[DFT-r2SCAN] RhAgF4 [P21/c, #14], neutral silver on the rhodium site (Ag_Rh), 24-atom supercell, elemental reference states: defect formation enthalpy ΔH_f = 1.5 eV